Calculated properties

Task: estimate the PBEsol result for GaAlAsSb (space group Pmc21) (+1% biaxial strain in the (100) plane) (remark: without LO-TO splitting).
Answer: top zone-centre optical mode 339 cm⁻¹

Q: What does r²SCAN give for TiGeO4 (space group I-4m2) (remark: without LO-TO splitting)?
A: The top zone-centre optical mode is 762 cm⁻¹.

Q: What does r2SCAN+D3(BJ)-ATM give for TlAlK2Te4 (space group I-42m) (remark: without LO-TO splitting)?
A: The top zone-centre optical mode is 296 cm⁻¹.

Task: estimate the r²SCAN result for CsI2 (space group C2/m) (-2% biaxial strain in the (100) plane) (remark: without LO-TO splitting).
Answer: top zone-centre optical mode 156 cm⁻¹

Task: estimate the PBEsol result for MgRh5 (space group P-62m) (remark: without LO-TO splitting).
Answer: top zone-centre optical mode 324 cm⁻¹

Q: What does PBEsol give for Nb3ZrC4 (space group I4/mmm) (remark: without LO-TO splitting)?
A: The top zone-centre optical mode is 637 cm⁻¹.

Task: estimate the r²SCAN result for ScBi2SbS6 (space group P1) (remark: without LO-TO splitting).
Answer: top zone-centre optical mode 356 cm⁻¹

Task: estimate the PBEsol result for PdO2F (space group C2221) (constrained to the NiO2F lattice) (remark: without LO-TO splitting).
Answer: top zone-centre optical mode 1032 cm⁻¹

Task: estimate the SevenNet-0 (machine-learned potential) result for ZnNiPtTi (space group I-4m2) (-1.5% [100] uniaxial strain) (remark: without LO-TO splitting).
Answer: top zone-centre optical mode 184 cm⁻¹

Task: estimate the PET-MAD-S 1.6 (machine-learned potential) result for K2O (space group P42/mnm) (remark: without LO-TO splitting).
Answer: top zone-centre optical mode 277 cm⁻¹

Task: estimate the PET-MAD-S 1.6+D3(BJ) (machine-learned potential) result for ZnMgLi2N2 (space group R3m) (remark: without LO-TO splitting).
Answer: top zone-centre optical mode 588 cm⁻¹

Task: estimate the r²SCAN result for Al3B2As5 (space group R3m) (ε_biax = +1.2% in the (10-10) plane) (remark: without LO-TO splitting).
Answer: top zone-centre optical mode 649 cm⁻¹

Q: What does AM05 give for CoSb2 (space group I4/mcm) (remark: without LO-TO splitting)?
A: The top zone-centre optical mode is 171 cm⁻¹.

Q: What does SevenNet-l3i5+D3(BJ) (machine-learned potential) give for HgCd6Se3Te4 (space group R3m) (remark: without LO-TO splitting)?
A: The top zone-centre optical mode is 178 cm⁻¹.

Task: estimate the HSE06 result for GaPd2Ba (space group R-3m) (remark: without LO-TO splitting).
Answer: top zone-centre optical mode 184 cm⁻¹

Task: estimate the PBEsol result for MoN (space group P63/mmc) (ε_biax = -2.4% in the (10-10) plane) (remark: without LO-TO splitting).
Answer: top zone-centre optical mode 664 cm⁻¹